| Compound | Symmetry | Theory | Result |
|---|---|---|---|
| LaPt₄In | F-43m, no. 216 | r²SCAN | Fermi-level DOS including spin-orbit effects 0.41 per eV per atom |
| Ni3Ir2Pt2 | C2/m | r²SCAN | density of states at the Fermi energy 1.13 per eV per atom |
| LuSc₂Pd₄Si₄ | Immm, no. 71 | r²SCAN | lutetium 5d density of states at the Fermi energy per eV per lutetium atom 0.76; lutetium 4f density of states at the Fermi energy per eV per lutetium atom 0.002; scandium 3d density of states at the Fermi energy per eV per scandium atom 0.65; palladium 4d density of states at the Fermi energy per eV per palladium atom 0.28; silicon 3p density of states at the Fermi energy per eV per silicon atom 0.38 |
| Yb₃Fe₅O₁₂ | Ia-3d, no. 230 | r²SCAN+U | volume per atom 11.6 A^3/atom |